Computed values

SrCo₃B₂ (space group P6/mmm, No. 191) by PBEsol+DMFT → maximum long-time d-shell magnetic moment in the paramagnetic phase 0.158 μ_B, largest unscreened (instantaneous) d-shell local moment 1.381 μ_B
V2MoRu3 (space group P4/mmm), (101) surface, 11.1 Å film by DFT-r2SCAN (remark: doubtful: it includes the strain energy of another functional's geometry) → surface energy per unit area 2.53 J m-2
HfSnO₄ (space group I4̄m2, No. 119), point defect In(Hf), 1 of 5 replaced by SevenNet-0 (machine-learned potential) → ΔE_sub 7.14 eV
Zr₅AgSn₃ (space group P6₃/mcm, No. 193), point defect Al(Ag), 1 of 4 replaced by OFR2 → average DOS within approximately ±0.4 eV of the Fermi level 0.720 states/eV per atom
Rb₂PdO₂ (space group Immm, No. 71), (010) surface, 9.2 Å slab by DFT-HSE06 → surface energy per unit area 0.94 J m-2
ZnTe (space group Pmmn, No. 59), (100) surface, 8.6 Å slab by DFT-PBEsol → ionisation energy 5.37 eV [lab value: ZnTe (F-43m): ionisation energy = 5.79 eV]
YSiO (space group R-3m), As substituting for Si, 1 in 14 by r2SCAN+SOC (remark: doubtful: it includes the strain energy of another functional's geometry) → ΔE_sub 0.38 eV
BaInTaO5 (space group C2/c), neutral Ba vacancy, 32-atom cell, from the pure elements by DFT-HSE06 → formation energy 9.98 eV
Mg2Ga (space group R32), neutral B interstitial, 24-atom cell by mTASK → average DOS within approximately ±0.4 eV of the Fermi level 0.300 states/eV per atom
Sr₆PtBi₂ (space group P6̄2m, No. 189) by DFT-PBEsol → incompressibility 31 GPa
CdZnSnSe₄ (space group I4̄, No. 82), point defect Sb(Sn), 1 of 5 replaced by DFT-HSE06 → calculated widest DOS gap near the Fermi level E_F 0.938 eV, calculated energy separation between the highest filled and lowest empty states 0.397 eV, total magnetization of the cell 1 μ_B, largest on-site spin moment 0.147 μ_B
ordered In₀.₆Al₀.₄P₀.₂As₀.₈ (space group Imm2, No. 44), point defect Sn(As) (site 4 of 4), 1 of 20 replaced by DFT-HSE06 (remark: doubtful) → total magnetization of the cell 1 μ_B
ordered Sb₂Se₁.₅Te₁.₅, point defect Si(Sb) (site 2 of 4) in a sheet, 1 of 8 replaced by DFT-HSE06 (remark: doubtful) → EA 4.87 eV
Cs2NiPo2 (space group Immm), (010) surface, 4.2 Å film by r2SCAN+rVV10 (remark: doubtful) → work function φ 3.40 eV
Zr₂TiSn₂Se₁₀ (space group C2/m, No. 12), free-standing 2D crystal, 1-layer by DFT (LDA) (remark: doubtful: it includes the strain energy of another functional's geometry) → E_f -0.84 eV/atom
marcasite-type RuN₂ by OFR2 → average DOS within approximately ±0.4 eV of the Fermi level 0.482 states/eV per atom
KB2TaO6 (space group Pmn21), neutral K vacancy, 40-atom cell by DFT-r2SCAN → calculated widest DOS gap near the Fermi level E_F 4.269 eV, calculated energy separation between the highest filled and lowest empty states 0.000 eV
Y₃CuO₆ (space group P1̄, No. 2), (110) surface, 8.6 Å slab by DFT-r2SCAN → surface energy per unit area 1.22 J m-2
SrCaPtAu, (110) film, about 8 Å thick by DFT-PBEsol → unit-cell edge length a 5.091 Å, cell parameter along the b axis 7.199 Å, average nearest-neighbor distance 3.017 Å, distance between the outermost atomic planes 5.510 Å
luzonite (Cu₃AsS₄), point defect Cr(As), 1 of 4 replaced by DFT-PBEsol → average DOS within approximately ±0.4 eV of the Fermi level 0.304 states/eV per atom, DOS spin polarization near E_F 18.47 %, total magnetization of the cell 0.952 μ_B, largest on-site spin moment 1.344 μ_B
HfCuSiAs (space group P4/nmm), (100) surface, 3.6 Å film by rMS-RPBEl (remark: doubtful: it includes the strain energy of another functional's geometry) → surface energy per unit area 1.43 J m-2
HfNi₂As₂ (space group P3̄m1, No. 164) by vdW-DF-C09 (remark: doubtful: it includes the strain energy of another functional's geometry) → E_f -0.50 eV/atom
RbHg₂InTe₄ (space group I222, No. 23) by DD-r2SCANH → calculated widest DOS gap near the Fermi level E_F 2.256 eV, calculated energy separation between the highest filled and lowest empty states 2.256 eV
NaAuO2 (space group Cmcm) by SevenNet-0 (machine-learned potential) → atomic volume 15.9 A^3/atom